{"formula": "ordered Mg₂Sn₀.₅Si₀.₅O₄", "sg": "F4̄3m", "xc": "DFT-PBEsol", "mean electron effective mass [electron masses]": 0.33}
{"formula": "ordered RhClI₁.₅Br₀.₅", "sg": "P1", "xc": "r2SCAN+D3(BJ)", "mean electron effective mass [electron masses]": 1.13}
{"formula": "Li₂MgZrSe₄", "sg": "P2/m", "xc": "WC", "mean electron effective mass [electron masses]": 0.36}
{"formula": "CsKSe", "sg": "P4₂/mmc", "xc": "DFT-HSE06", "mean electron effective mass [electron masses]": 0.35}
{"formula": "Al3AsSb2", "sg": "P3m1", "xc": "MGGAC", "mean electron effective mass [electron masses]": 0.20}
{"formula": "Zn3Zr2TiN6", "sg": "P31m", "xc": "DFT-PBEsol", "remark": "doubtful", "mean electron effective mass [electron masses]": 2.25}
{"formula": "Ca3MgC6", "sg": "Pm", "xc": "DFT-r2SCAN", "mean electron effective mass [electron masses]": 0.81}
{"formula": "Sr₂As₂O₂Te₃", "sg": "C2/m", "xc": "DFT-r2SCAN", "mean electron effective mass [electron masses]": 0.32}
{"formula": "PbHgBr₂I₂", "sg": "C2/m", "xc": "r2SCAN+D3(BJ)", "remark": "doubtful", "mean electron effective mass [electron masses]": 0.30}
{"formula": "KInH2F4", "sg": "I422", "xc": "DFT-PBEsol", "mean electron effective mass [electron masses]": 0.87}
{"formula": "ordered PbS₀.₂Se₀.₂Te₀.₆", "sg": "R3m", "xc": "DFT-HSE06", "mean electron effective mass [electron masses]": 0.15}
{"formula": "SnSi5P6", "sg": "Cm", "xc": "r2SCAN+rVV10", "remark": "doubtful", "mean electron effective mass [electron masses]": 0.29}
{"formula": "BaMgH₂O₂At₂", "sg": "Cm", "xc": "DFT-r2SCAN", "mean electron effective mass [electron masses]": 0.27}
{"formula": "KHI₂", "sg": "C2/c", "xc": "TASK", "remark": "doubtful", "mean electron effective mass [electron masses]": 1.02}
{"formula": "ordered Cd₀.₅Hg₀.₂₅Zn₀.₂₅S", "sg": "P3m1", "xc": "DFT-PBEsol", "mean electron effective mass [electron masses]": 0.09}
{"formula": "ScGaY2N4", "sg": "Cmmm", "xc": "DFT-PBEsol", "mean electron effective mass [electron masses]": 0.22}
{"formula": "BAl₂PAs₂", "sg": "I4̄m2", "xc": "r2SCAN+D3(BJ)", "mean electron effective mass [electron masses]": 0.37}
{"formula": "KLi₂SbS₄", "sg": "I4̄2m", "xc": "AK13", "mean electron effective mass [electron masses]": 1.58}
{"formula": "ordered WOI₁.₅Br₂.₅", "sg": "P1", "xc": "r2SCAN+rVV10", "mean electron effective mass [electron masses]": 0.59}
{"formula": "Rb₂SrCd₂S₄", "sg": "C2/m", "xc": "r2SCAN+D3(BJ)", "mean electron effective mass [electron masses]": 0.30}
{"formula": "ordered AlAs₀.₆₂₅Sb₀.₃₇₅", "sg": "R3m", "xc": "optB88-vdW", "mean electron effective mass [electron masses]": 0.12}
{"formula": "Cd₂Al₂O₅", "sg": "Ima2", "xc": "AM05", "mean electron effective mass [electron masses]": 0.27}
{"formula": "GaAlS₃", "sg": "Cc", "xc": "DFT-r2SCAN", "mean electron effective mass [electron masses]": 0.38}
{"formula": "BaLu₂Se₄", "sg": "Fd3̄m", "xc": "DFT-PBEsol", "mean electron effective mass [electron masses]": 0.48}
{"formula": "ordered Cd₀.₆Mg₀.₄Se₀.₂Te₀.₈", "sg": "I4̄m2", "xc": "DFT-PBEsol", "mean electron effective mass [electron masses]": 0.10}
{"formula": "Li₂GeO₃", "sg": "Cc", "xc": "DFT-PBEsol", "mean electron effective mass [electron masses]": 0.50}
{"formula": "CsTaO₃", "sg": "R3̄", "xc": "revTPSS", "mean electron effective mass [electron masses]": 0.97}
{"formula": "CaAgAsO₄", "sg": "I4̄", "xc": "AM05", "mean electron effective mass [electron masses]": 0.51}
{"formula": "CsClF₂", "sg": "R3̄m", "xc": "r2SCAN+D4", "mean electron effective mass [electron masses]": 1.71}
{"formula": "TeSe₃O₁₂", "sg": "P2", "xc": "DFT-PBEsol", "mean electron effective mass [electron masses]": 0.40}
{"formula": "ordered Cd₀.₁₂₅Zn₀.₈₇₅S₀.₈₇₅Se₀.₁₂₅", "sg": "P3m1", "xc": "DFT-r2SCAN", "mean electron effective mass [electron masses]": 0.19}
{"formula": "SeP2O6F2", "sg": "P-3", "xc": "DFT (LDA)", "remark": "doubtful", "mean electron effective mass [electron masses]": 3.03}